## Bi$_{2}$O$_{6}$Zn(11$\bar{2}$0) in P$\bar{3}$1m, trigonal, 8.2 Å thin film
r2SCAN meta-GGA results
E$_{vac}$ − E$_{CBM}$: 7.0 eV

## Ru$_{5}$Ta$_{2}$W in Fmm2, orthorhombic
HSE06 hybrid DFT results
formation energy per atom: -0.2 eV/atom

## AuBaMg$_{2}$(001) in Cmcm, orthorhombic, 12.6 Å thin film
PBEsol+D3 results
vacuum work function: 3.2 eV

## Bi$_{3}$Pd$_{2}$Sr$_{2}$(100) in C2/m, monoclinic, 15.9 Å thin film
r2SCAN+SOC results
electronic density of states near the Fermi level (within about 0.2 eV): 0.384 states/eV per atom

## Al$_{2}$In$_{2}$S$_{3}$Se in Cm, monoclinic
HSE06 hybrid DFT results
electronic density of states near the Fermi level (within about 0.4 eV): 0.039 states/eV per atom

## Ag$_{6}$CdHg$_{2}$S$_{6}$Se$_{6}$Sn$_{3}$ in P1, triclinic
HSE06 hybrid DFT results
atomic volume: 27 Å3/atom

## MnNi$_{3}$Se$_{4}$ in P$\bar{4}$3m, cubic
DFT-LDA results
remark: doubtful: it includes the strain energy of another functional's geometry
formation energy per atom: -0.3 eV/atom

## GaNi$_{8}$Pt$_{2}$(100) in C2/m, monoclinic, 12.3 Å thin film
GGA-PBEsol results
vacuum work function: 5.0 eV

## BaGa3 in P63/mmc
HSE06 hybrid DFT results
electronic density of states near the Fermi level (within about 0.2 eV): 0.517 states/eV per atom

## Cu$_{3}$GaMg$_{2}$ in P6$_{3}$/mmc, hexagonal
mBEEF results
remark: doubtful: it includes the strain energy of another functional's geometry
formation energy per atom: -0.3 eV/atom

## Al$_{6}$Co$_{4}$Cu$_{4}$IrPt in Fmm2, orthorhombic
PET-OMat-S (machine-learned potential) results
v$_{t}$ (polycrystal): 2.526 km s⁻¹
Debye temperature Θ$_{D}$ from the average sound velocity: 363.8 K

## Sc3Pt2Al in Immm
r2SCAN meta-GGA results
a: 3.596 Å
unit-cell parameter b: 4.363 Å
lattice parameter c: 14.52 Å
density ρ: 8.051 g/cm³
nearest-neighbor distance averaged over all atoms: 2.713 Å
average nearest-neighbor distance around Al (CN = 12): 2.968 Å